Computed values

[our DFT code (r2SCAN)] crystal of CuGaSe2 grown at anion share 1, copper share 1 and a temperature of 400 °C, with magnesium doping of 10^19 per cm³: acceptor level = 0.0408 eV, log10 of the compensating charge per cm³ = 17.38
[HSE (33% exact exchange) with PBEsol spin-orbit shift] GaAs, doped with 10^17.2 cm⁻³ Zn, grown at 550 °C with anion share 0.3: acceptor level = 0.0236 eV
[VASP (PBEsol)] GeO2 doped to 10^15.6 cm⁻³ with aluminum, grown at 1250 °C in 10^0 bar of hydrogen with the anion chemical potential a fraction 1 of the way from the anion-poor to the anion-rich limit, and subsequently annealed at 650 °C (remark: hydrogen from H2 or its compound with the anion, whichever gives it the lower chemical potential): acceptor level = 0.112 eV
[VASP (PBEsol with hybrid band edges)] Na-doped Cu2O (10^17.1 cm⁻³) grown at 800 °C with an anion share of 0.62: acceptor level = 0.145 eV, log10 of the compensating charge per cm³ = 18.84